Computed values

vitreous AlN, reaction Al-N + CH3OH → Al-OCH3 + H-N of one molecule with one Al-N bond, at one 1.9 Å bond picked for a low transition state, with the attacked Al bonded to 4 N, and the leaving N to 5 Al at angles of 85°, 96°, 104° and 133° to the bond, at the transition state / r2SCAN+rVV10 (remark: a learned potential made the glass; other bonds change too; the attacked bond doesn't fully break) / atoms-in-molecules (AIM) charge on the Al undergoing attack: 2.41 e / Bader effective charge of the departing N atom: -2.34 e / net Bader charge on the reacting molecule's O: -1.33 e / QTAIM charge of the transferred H atom: 0.54 e
vitreous HfAl$_2$O$_5$, reaction Al-O + H2 → Al-H + H-O of one molecule with one Al-O bond, post-reaction structure, one 1.8 Å bond selected for a low transition state, 4 O on the attacked Al, 3 Al on the leaving O, angles to that bond at O of 120° and 131° / r2SCAN+rVV10 (remark: a learned potential made the glass; other bonds change too) / atoms-in-molecules (AIM) charge on the Al undergoing attack: 2.47 e / Bader effective charge of the departing O atom: -1.54 e / atoms-in-molecules (AIM) net charge of the molecule's attacking hydrogen: -0.67 e / QTAIM charge of the transferred H atom: 0.57 e
amorphous LaAlO3, reaction Al-O + H2 → Al-H + H-O of one molecule with one Al-O bond, at one 1.76 Å bond picked as typical, with the attacked Al bonded to 4 O, and the leaving O to 2 Al and 1 La at angles of 113° and 125° to the bond, before the molecule comes / r2SCAN+rVV10 (remark: a learned potential made the glass) / atoms-in-molecules (AIM) charge on the Al undergoing attack: 2.46 e / Bader effective charge of the departing O atom: -1.62 e